DFT (r2SCAN) predicts that HfRuFeAl (F-43m) has a formation energy of -0.45 eV/atom. r²SCAN+D4 gives BiTlNa2IBr5 (#1) (remark: doubtful: it includes the strain energy of another functional's geometry) a formation energy of -1.35 eV/atom. rev-vdW-DF2 gives ZnMgSr2N (#123) a formation energy of -0.44 eV/atom. MS-PBEl predicts that Ga3AsS2 (#71) has a formation energy of -0.23 eV/atom. SevenNet-l3i5 (machine-learned potential) gives Nb2NaLiS6 (#25) a formation energy of -0.88 eV/atom. DFT-PBEsol gives Ge2S2SeTe (#156) (remark: doubtful: it includes the strain energy of another functional's geometry) a formation energy of -0.10 eV/atom. PET-MAD-S 1.6 (machine-learned potential) gives SnPb2Ba3S6 (#5) a formation energy of -1.53 eV/atom. r²SCAN+SOC predicts that MoHfSi2C4 (#156) has a formation energy of -0.02 eV/atom. rev-vdW-DF2 predicts that BiPtZr6Sb (#174) (remark: doubtful: it includes the strain energy of another functional's geometry) has a formation energy of -0.64 eV/atom. DFT-PBEsol predicts that PdScMg2 (#216) has a formation energy of -0.39 eV/atom. DFT-PBEsol gives Li5LaF8 (#119) a formation energy of -3.21 eV/atom. DFT (r2SCAN) predicts that Cd2BeO3 (#44) has a formation energy of -1.64 eV/atom. PET-OMat-S (machine-learned potential) predicts that IrRu2MnV2 (#139) (remark: not the ground state) has a formation energy of -0.23 eV/atom. DFT (r2SCAN) gives In2BaO4 (#182) a formation energy of -1.95 eV/atom. rVV10 gives VTlBa2O6 (#87) a formation energy of -2.39 eV/atom. hybrid DFT (HSE06) gives LiRb5O6 (#44) a formation energy of -1.05 eV/atom. PET-OMAD-S+D3(BJ) (machine-learned potential) gives Mg2SCl2 (P-3m1) a formation energy of -1.86 eV/atom. MS0 predicts that AlRuMo2 (#71) has a formation energy of -0.33 eV/atom. BEEF-vdW predicts that AuIn4Sb5 (#82) has a formation energy of -0.02 eV/atom. hybrid DFT (HSE06) predicts that ordered W0.75Mo0.25 (#25) has a formation energy of 0.14 eV/atom. DFT-PBEsol gives lanthanum pyrosilicate (La2Si2O7) (#12) a formation energy of -3.23 eV/atom. TM gives HgPdZr4 (#123) a formation energy of -0.34 eV/atom. DFT (r2SCAN) gives ScAgS2 (P-421m) a formation energy of -1.41 eV/atom. DFT-PBEsol predicts that ZnCdHg2S4 (I-4) has a formation energy of -0.46 eV/atom.